{"formula": "CrMoB3", "sg": "C2/m", "case": "2 + 2 superlattice", "xc": "PBEsol+DMFT", "maximum dynamically screened moment of a d shell in the paramagnetic state [Bohr magnetons]": 0.703, "max. d-shell μ_inst [Bohr magnetons]": 2.040, "quasiparticle mass renormalisation": 1.507}